Computed values

- diamond-cubic Ge in #227, substitutional copper (Cu(Ge)): hybrid DFT (HSE06) shortest Cu–Ge bond length, q = 0 2.31 angstrom, Cu dopant offset from the lattice site at q = 0 0.00 angstrom